Compound & Case & Method & Remark & Threshold recoil energy [eV] & E$_{th}$(recoil)/E$_{removal}$(frozen atoms) \\
\hline
bare (110)-oriented GaP surface & recoil ejection of Ga from the surface, PKA: Ga with 3 Ga–P bonds to the surface, depth from topmost atom: 0.60 Å, direction: outward normal, cell: 1.25 nm², temperature: 0 K & r²SCAN molecular dynamics & not checked against measurements & 6.88 & 1.08 \\
low-cristobalite SiO$_2$(101) with F at 4.9 per nm² and 4.9 per nm² of added HF & recoil ejection of HF from the surface, 0 K, 1.63 nm² cell, kick of HF as one unit along the outward surface normal, not covalently bound, F 1.21 Å beneath the topmost atom & r²SCAN molecular dynamics & not checked against measurements; may be off, as the trajectory didn't conserve energy well; the threshold for a recoil of one of its atoms alone could be quite different & 1.09 & 0.99 \\
hydroxylated monoclinic HfO2(001), with 7.6 bridging OH per nm², then modified (added HCl: 5.7 per nm²) & recoil ejection of H2O from the surface, COM kick to H$_2$O along the outward normal, 1 O-Hf bond to slab, group's O at depth 1.14 Å from topmost atom, A$_{cell}$ = 1.06 nm², T = 0 K & r²SCAN molecular dynamics & not checked against measurements; may be off, as the trajectory didn't conserve energy well; the threshold for a recoil of one of its atoms alone could be quite different & 1.91 & 0.95 \\
initially bare cubic TaN(100), then modified (added O: 7.8 per nm²) & recoil ejection of O from the surface, primary knock-on atom O in the topmost position, 2 O–Ta bonds to the slab, directed along the normal toward vacuum, 0.77 nm² cell, 0 K & r²SCAN molecular dynamics & not checked against measurements; r2SCAN probably overstates the slab's magnetism & 10.5 & 1.11 \\